DFT results

crystal	symmetry	theory	remark	enthalpy of mixing ΔH_mix from the Pm end members Ga8Te5Se3 and Ga8Te5S3 [meV atom⁻¹]
monoclinic Ga8Te5Se2S	Pm	LDA	doubtful: it includes the strain energy of another functional's geometry	1.767